Computed values

Crystal & Space group & Theory & Result & measured \\
\hline
ordered Mg$_{0.25}$Zn$_{0.75}$O & No. 156 & DFT-r2SCAN & density 5.00 g/cc; signed distance to the hull of all other phases (positive above) 27 meV atom⁻¹; cohesive energy (E$_{coh}$) 4.13 eV per atom & - \\
Co8Pt & I4/mmm & DFT-r2SCAN & density 10.74 g/cc; signed distance to the hull of all other phases (positive above) 35 meV atom⁻¹; cohesive energy (E$_{coh}$) 4.85 eV per atom; D(E$_{F}$) 0.71 per eV per atom & - \\
Fe$_{3}$Ge$_{4}$Sb$_{3}$ & No. 229 & DFT-r2SCAN & density 8.24 g/cc; signed distance to the hull of all other phases (positive above) 253 meV atom⁻¹; cohesive energy (E$_{coh}$) 3.49 eV per atom & - \\
monoclinic titanium monoxide & - & r2SCAN+U & density 4.77 g/cc & density = 4.93 g/cm³ (α, monoclinic, theoretical density) \\
TaWN & P4/nmm & DFT-r2SCAN & density 16.88 g/cc; signed distance to the hull of all other phases (positive above) 78 meV atom⁻¹; cohesive energy (E$_{coh}$) 7.73 eV per atom; D(E$_{F}$) 0.22 per eV per atom & - \\
MgZnSc6Ti8N16 & Pmm2 & DFT-r2SCAN & density 4.92 g/cc; signed distance to the hull of all other phases (positive above) 30 meV atom⁻¹; cohesive energy (E$_{coh}$) 6.27 eV per atom; D(E$_{F}$) 0.29 per eV per atom & - \\
Bi$_{2}$Sc & No. 129 & DFT-r2SCAN & density 9.17 g/cc; signed distance to the hull of all other phases (positive above) 210 meV atom⁻¹; cohesive energy (E$_{coh}$) 3.22 eV per atom; D(E$_{F}$) 0.63 per eV per atom & - \\
FeLi$_{2}$NiO$_{4}$ & No. 10 & r2SCAN+U & density 4.55 g/cc; signed distance to the hull of all other phases (positive above) 37 meV atom⁻¹; D(E$_{F}$) 0.25 per eV per atom & - \\